Calculated properties

| Crystal | Space group | Case | Theory | Energy relative to the C2/c order [meV/atom] |
|---|---|---|---|---|
| CsRbO2 | C2221 | C2 order with 75% unlike pairs | DFT (LDA) | 2.160 |